DFT results

r2SCAN with HSE06 band edges run on FeB4–GaN(0001) interface (remark: this method failed its lab check) finished: electron barrier = 1.05 eV, hole barrier = 2.10 eV
r2SCAN with hybrid band edges run on Ta0.8Ge0.2O2.4 on top of 4H-SiC (remark: a learned potential made the glass; this method failed a lab check: barrier for electrons) finished: electron barrier = 0.431 eV
r2SCAN+rVV10 with HSE06 band edges run on Y2O3(110) with a Co(0001) overlayer finished: electron barrier = 2.33 eV
r2SCAN+rVV10 with HSE06 band edges run on orthorhombic Ba5Sb4(001) contacted by monoclinic TaSb2(10-1) (remark: this method failed a lab check: a barrier's change between two metals on one substrate) finished: electron barrier = 0.69 eV, hole barrier = 0.03 eV
r2SCAN with hybrid band edges run on Mg0.9Al0.1O1.05 on top of single-layer MoS2 (remark: a learned potential made the glass; this method failed its lab check) finished: electron barrier = 2.899 eV, hole barrier = 0.736 eV
r2SCAN with HSE06 band edges run on NbIr on β-Ga2O3(010) (remark: this method failed its lab check) finished: electron barrier = 0.31 eV, hole barrier = 3.87 eV
r2SCAN+rVV10 with HSE06 band edges run on TiSe2 contact to single-layer ZrS3 (remark: this method failed a lab check: a barrier's change between two contacts, against spectra) finished: electron barrier = 0.789 eV, hole barrier = 1.235 eV
r2SCAN with HSE06 band edges run on ScGa2 on InP(001) (remark: this method failed its lab check) finished: electron barrier = 0.15 eV, hole barrier = 1.18 eV
r2SCAN+rVV10 with HSE06 band edges run on orthorhombic perovskite LaCrO3(100) contacted by cubic Fe(110) (remark: this method failed a lab check: a barrier's change between two metals on one substrate) finished: electron barrier = 1.70 eV, hole barrier = 2.71 eV
r2SCAN+rVV10 with HSE06 band edges run on Fm-3m YSe(100) on I4/mmm BaO2(001) (remark: this method failed a lab check: a barrier's change between two metals on one substrate) finished: electron barrier = 2.29 eV, hole barrier = 1.57 eV
r2SCAN with HSE06 band edges run on Yb on ZnO(10-10) (remark: this method failed its lab check) finished: electron barrier = -0.13 eV, hole barrier = 2.63 eV
r2SCAN+rVV10 with HSE06 band edges run on chalcopyrite MgGeP2(110) contacted by orthorhombic YGe(001) (remark: this method failed a lab check: a barrier's change between two metals on one substrate) finished: electron barrier = 0.83 eV, hole barrier = 1.25 eV